[HSE] trigonal Gd2CCl2 in P-3m1, no. 164: calculated monolayer band gap = 1.53 eV